Calculated properties

| compound | space group | case | functional | remark | result |
|---|---|---|---|---|---|
| Co$_{3}$Ag$_{4}$Cu$_{5}$ | P3m1 | - | PBEsol+DMFT | - | maximum long-time d-shell magnetic moment in the paramagnetic phase 1.424 μB; largest equal-time local magnetic moment of any d shell 1.801 μB; quasiparticle mass renormalization 2.825 |
| PbCd2SeTe2 | P3m1 | at 2 GPa | r²SCAN | - | atomic volume 34.7 Å3/atom |
| Zn5HgSiO8 | Immm | - | r2SCAN+D3(BJ) | doubtful: it includes the strain energy of another functional's geometry | formation energy per atom -1.61 eV atom⁻¹ |
| Ti$_{2}$Cr$_{2}$C$_{3}$ | C2/m | - | RPA@r2SCAN | - | formation energy per atom -0.54 eV atom⁻¹ |